Calculated properties

(100)-oriented monoclinic intermetallic Ta5Co surface (#12), 9.6 Å thick film by DFT-r2SCAN (remark: doubtful) => workfunction 4.12 eV
CaHgSn (P63mc), (10-10) surface, 4.2 Å film by BEEF-vdW => workfunction 3.79 eV
(111)-oriented cubic intermetallic BaBi3 surface (#221), 8.8 Å thick film by DFT-PBEsol => workfunction 3.46 eV
(101)-oriented tetragonal Ba2La4Sb3O2 surface (#139), 9.7 Å thick film by BEEF-vdW => workfunction 2.70 eV
ScZrIn, (100) film, about 8 Å thick, with Ga for the outermost In by DFT-PBEsol => workfunction 3.30 eV
hexagonal Sc3RhGa3Si2 (scandium rhodium gallium silicide) (#189), (10-10) surface, 11.3 Å thick film by DFT-r2SCAN => workfunction 3.51 eV
(0001)-oriented hexagonal intermetallic NbRu3 surface (#194), 4.3 Å thick film by rev-vdW-DF2 => workfunction 4.99 eV
orthorhombic Ti4Ni2P3 (titanium nickel phosphide) (#38), (010) surface, 10.7 Å thick film by DFT-HSE06 (remark: doubtful: the smearing may have much effect on the result) => workfunction 3.53 eV
K2N2Cl, (010) film, about 8 Å thick (on the ordered crystal's own axes), with Na for the outermost K by DFT-r2SCAN => workfunction 1.85 eV
Au3Cu3Ga (P63/m), (0001) surface, 9.0 Å film by DFT-PBEsol => workfunction 5.12 eV
(110)-oriented tetragonal intermetallic Ag4CuIn surface (#123), 6.3 Å thick film by DFT-r2SCAN => workfunction 4.29 eV
silver(II,III) oxide, thin (010)-oriented layer, thickness: approx. 9 Å by DFT-r2SCAN => workfunction 6.22 eV
FeNi5 (Cmmm), (010) surface, 5.2 Å film by HSEsol => workfunction 4.20 eV
(010)-oriented orthorhombic intermetallic TiMoAl2 surface (#44), 10.5 Å thick film by optB88-vdW => workfunction 4.41 eV
cubic Cr2Pt6B (chromium platinum boride) (#225), (111) surface, 18.4 Å thick film by MS-PBEl => workfunction 5.48 eV
(001)-oriented orthorhombic intermetallic YCo2In surface (#51), 7.1 Å thick film by DFT-r2SCAN (remark: doubtful) => workfunction 3.99 eV